Simulation summary

According to r2SCAN meta-GGA, Pd₆PtGa in No. 123 has a resistivity times mean free path along worst axis of 12.6 ×10⁻¹⁶ Ω m².
At the r2SCAN+rVV10 level, AgTa₂S₄ in No. 156 (remark: metallic, and in good metals electrons carry most of the heat) shows a bulk over shear modulus of 1.99, a longitudinal sound speed of 3.88 km/s, a transverse sound speed of 2.13 km/s, a mean sound speed of 2.37 km/s, a Debye temperature of 266 K and a minimum lattice thermal conductivity of 0.64 W/(m K).
At the r2SCAN meta-GGA level, Ir₂ZnGe in No. 123 shows a permittivity at 633 nm (ε1) of 3.7 and a permittivity at 633 nm (ε2) of 20.
According to r2SCAN+rVV10, C9H4Cl3IO in P-1 has an elastic constant (C11) of 13.2 GPa, an elastic constant (C12) of 7.3 GPa, an elastic constant (C13) of 11.3 GPa, an elastic constant (C22) of 19.6 GPa, an elastic constant (C23) of 7.8 GPa and an elastic constant (C33) of 20.7 GPa.
According to r2SCAN meta-GGA, CaMg₄Ge₃ in No. 123 has a reflectance (450 nm) of 52 %, a reflectance (550 nm) of 50 %, a reflectance (633 nm) of 48 % and a reflectance (650 nm) of 48 %.
At the r2SCAN+rVV10 level, TiTaSe₄ in No. 10 shows a calculated band gap of 0.00 eV.
According to r2SCAN shifted to the HSE06 gap, KLu(SO₄)₂ in No. 148 has a refractive index at long wavelengths of 1.61, an electronic permittivity of 2.58, a refractive index at 589 nm of 1.62, a birefringence at long wavelengths of 0.012, a birefringence at 589 nm of 0.013 and a Abbe number of 76.
According to HSE06 hybrid DFT, Ac5Zr2O12 in C2/m has a calculated band gap of 0.00 eV.
At the r2SCAN+rVV10 level, Y₃CTe₂ in No. 15 shows a colour CIELAB (L*) of 64, a colour CIELAB (a*) of -3, a colour CIELAB (b*) of -2 and a colour CIELAB (C*) of 4.
At the r2SCAN meta-GGA level, Ti₃CP in No. 63 shows a field gradient Vzz (C) of -0.49 ×10²¹ V/m², a field gradient's asymmetry (C) of 0.57, a field gradient Vzz (P) of -2.03 ×10²¹ V/m² and a field gradient's asymmetry (P) of 0.04.
At the r2SCAN meta-GGA level, Nb₃Fe₈Ga in No. 160 shows a site moments (Ga) of -0.07 μB.
At the r2SCAN meta-GGA level, RbIrTeO₆ in No. 149 shows a sizes of spin moments (with spin-orbit coupling, Ir) of 0.80 μB.
According to r2SCAN meta-GGA, Sc3Mg4In in Immm has a states at the Fermi level per eV per atom of its element (Sc 3d) of 1.08, a states at the Fermi level per eV per atom of its element (In 5s) of 0.007 and a states at the Fermi level per eV per atom of its element (In 5p) of 0.21.
According to r2SCAN+rVV10, Sn₃Se₂S₂ in No. 12 has a nearest neighbours (Sn–S) of 2.65 Å and a nearest neighbours (Sn–Se) of 2.70 Å.
At the r2SCAN+U+rVV10 level, RbWOBr4 in C2/m shows an electrons per atom (filled shells, Br 4p) of 5.4 and a band centre from the valence band top (filled shells, Br 4p) of -1.81 eV.
According to r2SCAN meta-GGA, YPt₂Al₂ in No. 139 has a states at Fermi level with spin-orbit coupling of 0.51 per eV per atom and a cohesive energy with spin-orbit coupling of 5.51 eV/atom.